Simulation summary

Calculations on a neutral Va_Se center in Sc2Se (P-3m1) (27-atom host supercell) with r²SCAN yield a density of states within about 0.4 eV of the Fermi level of 1.145 states/eV per atom.

With SevenNet-0 (machine-learned potential), we obtain for Ti3PdAl2 (Cmmm) (remark: without LO-TO splitting) a highest zone-center phonon frequency of 276 cm⁻¹.

Calculations on Cd substituting for Hg in Cu2HgSnSTe3 (Cm) (1 in 4) with SG4 yield a density of states within about 0.4 eV of the Fermi level of 0.159 states/eV per atom.

With GGA-PBEsol, we obtain for a Te_Bi center in Ba5Bi3 (P63/mcm) (1 out of 12) a density of states within about 0.4 eV of the Fermi level of 0.604 states/eV per atom.

With HSE, we obtain for Co4ZnSi3 (R3) a density of states within about 0.4 eV of the Fermi level of 0.184 states/eV per atom, a spin polarisation near the Fermi level of -28.91 % and a largest spin moment on one atom of 0.871 μB.

With r2SCAN+SOC, we obtain for the (001) face of Ti3Rh (Cmcm) (4.4 Å slab) a work function of 4.03 eV.

With HSE, we obtain for the (001) face of InNiO3 (Pnma) (10.2 Å slab) (remark: doubtful) a computed band gap of 0.33 eV.

With r²SCAN, we obtain for Au2Cu2Sn3Bi (P3m1) a density of states within about 0.2 eV of the Fermi level of 0.387 states/eV per atom.

With r²SCAN, we obtain for the (101) face of Ti4IrAu (P4/mmm) (11.6 Å slab) a surface energy of 2.28 J/m².

With HSE06+D3, we obtain for a sheet of MgPb2I6 (C2/m) (3 layers) a computed smallest direct gap of 3.530 eV.

With r2SCAN+D3(BJ)-ATM, we obtain for RbLiPdF6 (P312) a volume of 16.0 Å³ per atom.

Calculations on Bi substituting for Se (site 1 of 6) in MgCd2Se3 (P1) (1 in 12) with r2SCAN+D3(BJ) (remark: doubtful: the moment doesn't fit the electron count, so bands are partly filled on this k-mesh) yield a net spin moment of the cell of 0.778 μB and a largest spin moment on one atom of 0.258 μB.

With LDA, we obtain for the (110) face of TiTe4 (P4/mcc) (18.2 Å slab) a work function of 4.68 eV.

With r2SCAN+SOC, we obtain for MoIr5 (C2/m) a density of states within about 0.2 eV of the Fermi level of 0.682 states/eV per atom.

Calculations on a neutral Va_Ta center in lithium orthotantalate (C2/m) (48-atom host supercell) with r²SCAN yield a mean outward shift of the defect site's first shell of neighbours of 0.201 Å and a largest shift of a host atom of 0.423 Å.

With r²SCAN, we obtain for the (100) face of La3Pt3Ni (Imm2) (10.1 Å slab) a mean distance to the nearest neighbour of 2.724 Å, a distance between the film's outermost nuclei of 8.353 Å and a shortest distance between two atoms of 2.372 Å.

With WC, we obtain for the (11-20) face of NaRhS2 (P-3m1) (10.8 Å slab) (remark: doubtful: it includes the strain energy of another functional's geometry) a surface energy of 1.07 J/m².

With rev-vdW-DF2, we obtain for a nanosheet of InSiTe3 (P-31m) (N = 2 layers) a cleavage energy of 0.30 J/m².

Calculations on IrIn2O6 (Pnnm) with SOGGA yield a density of states within about 0.4 eV of the Fermi level of 0.558 states/eV per atom.

Calculations on SrAgGa6 (P4/mmm) with r²SCAN yield a volume of 20.3 Å³ per atom.

Calculations on Na2LaTcN4 (C2) with HSE yield a computed band gap of 2.23 eV.

Calculations on ordered Hf0.5Zr0.5S2 (C2/c) with r2SCAN+D3(BJ)+SOC (remark: doubtful: it includes the strain energy of another functional's geometry) yield a formation energy of -1.88 eV per atom.

Calculations on the (11-20) face of MgScIr2Ga2 (P-3m1) (6.5 Å slab) with optB88-vdW yield a work function of 4.28 eV.

Calculations on a neutral Ta_Ga center in TaRuCoGa (F-43m) (32-atom cell, chemical potentials of the pure elements) with MACE-MPA-0 (machine-learned potential) yield a formation energy of 1.27 eV.

With WC, we obtain for CsCl-type RhIn (Pm-3m) a density of states within about 0.4 eV of the Fermi level of 0.514 states/eV per atom.

Calculations on the (010) face of NiAu5Cu6 (Cmmm) (5.8 Å slab) with r²SCAN yield a mean distance to the nearest neighbour of 2.579 Å, a distance between the film's outermost nuclei of 4.044 Å and a shortest distance between two atoms of 2.512 Å.

Calculations on a neutral Va_La center in LaYP2 (P4/mmm) (32-atom host supercell) with HSE yield a density of states within about 0.4 eV of the Fermi level of 0.265 states/eV per atom.

Calculations on the (100) face of EuGa2Al2 (I4/mmm) (4.2 Å slab) with GGA-PBEsol yield a net magnetic moment of 1.46 μB per atom.

Calculations on K4H2ClBr (P2/m) with TM yield a computed widest gap near the Fermi level of 3.598 eV and a computed gap between filled and empty levels of 3.598 eV.

With r2SCAN+SOC, we obtain for a La_W center in WAl12 (Im-3) (1 out of 4) a substitution energy of 4.00 eV.

With PET-OMAD-S (machine-learned potential), we obtain for Mg3AuZn8 (R3m) an elastic constant C44 of 35.64 GPa and a Poisson's ratio (Hill average) of 0.293.

With PBEsol+DMFT, we obtain for VMoO5 (P4/n) a largest lasting moment of a d shell in the paramagnet of 0.804 μB and a largest instantaneous moment of a d shell of 1.591 μB.